Calculated properties

crystal & system & method & remark & result \\
\hline
O interstitial in a stack of amorphous HfO2 between two Ti3AlC(001) electrodes & at interface 2, 1.8 Å away from the last atomic plane of the electrode, 7.2×10¹³ cm⁻² & DFT (PBEsol) & one site in one model; not checked against measurements & formation energy at the electrode's Fermi level (against O2 molecules) -5.17 eV \\
oxygen vacancy in TiN(001)/a-HfO2/TiN(001) stack with 5.2 extra O atoms per nm² & mixed Hf/Ti site (2 Hf, 1 Ti), 2.1 Å from the electrode's outermost plane at interface 2, 8.6×10¹³ cm⁻² & DFT (PBEsol) & one site in one model; includes another atom's leaving its site; includes a wider rearrangement of the stack; not checked against measurements & formation energy at the electrode's Fermi level (against O2 molecules) 4.22 eV; scavenging energy to move this site's O into the electrode (negative if favourable) (on an inner site of the electrode's N, which is pushed towards the interface or into it) 4.53 eV; energy to move this site's O to the nearer interface (negative if favourable) 2.78 eV \\
La on Hf's site in a stack of amorphous HfO2 between Ru(0001) electrodes & 9.4 Å from the electrode's outer plane at interface 2, in the amorphous HfO2, at a site bonded to 7 O, 10.5×10¹³ per cm² & HSE06 hybrid DFT & one site in one model; includes a wider rearrangement of the stack; run without spin; a hybrid's energy for a metal is a doubtful reference; not checked against measurements & formation energy at the electrode's Fermi level (against double hcp La and hcp Hf) -1.13 eV \\
interstitial N in a stack of amorphous Al2O3 between Ru(0001) electrodes & 1.1 Å from the electrode's outer plane at interface 1, 10.5×10¹³ per cm² & HSE06 hybrid DFT & one site in one model; its own relaxation would lower it; run without spin; not checked against measurements & formation energy at the electrode's Fermi level (against N2 molecules) -1.07 eV \\